{"formula": "wurtzite zinc oxide", "case": "nearest-neighbor Cu_Zn–Mg_Zn pair, charge +1, spin 1, about C1 symmetry, nucleus: Zn with 4 O at 1.95 to 2.04 Å, 3.29 Å from the atom with the most spin", "xc": "HSE06 hybrid DFT", "remark": "the isotropic part lacks core polarization", "smallest-magnitude principal value of the ⁶⁷Zn hyperfine tensor [MHz]": -3.06, "⁶⁷Zn principal hyperfine coupling constant (intermediate in magnitude) [MHz]": -3.60, "⁶⁷Zn HFC tensor eigenvalue of greatest magnitude [MHz]": -4.63}